Computed values

With PET-OMAD-S+D3(BJ) (machine-learned potential), we obtain for the (001) IrSiTe surface in P21/c, No. 14 (film thickness 11.6 Å) a surface energy σ of 1.77 J m-2.
Calculations on the (100) AgCu2Al2 surface in P4/mbm, No. 127 (film thickness 3.6 Å) with PBEsol yield a surface energy σ of 1.24 J m-2.
With PBEsol, we obtain for the (11-20) HgZn4STe4 surface in R3m, No. 160 (film thickness 8.5 Å) a surface energy σ of 0.20 J m-2.
Calculations on the (010) Fe2Pt3 surface in Fdd2, No. 43 (film thickness 6.5 Å) with PBEsol yield a surface energy σ of 2.51 J m-2.
With HISS, we obtain for the (100) strontium arsenide surface in Immm, No. 71 (film thickness 11.4 Å) (remark: doubtful: it includes the strain energy of another functional's geometry) a surface energy σ of 0.80 J m-2.
With TM, we obtain for the (10-10) TiNb2Zn6 surface in P6/mmm, No. 191 (film thickness 6.3 Å) (remark: doubtful: it includes the strain energy of another functional's geometry) a surface energy σ of 2.17 J m-2.
Calculations on the (010) Ga5NPAs3 surface in Cm, No. 8 (film thickness 3.8 Å) with HSE06 yield a surface energy σ of 0.45 J m-2.
Calculations on the (11-20) Hf3ZrBi2P2 surface in P3m1, No. 156 (film thickness 9.5 Å) with PET-OMAD-S (machine-learned potential) yield a surface energy σ of 1.54 J m-2.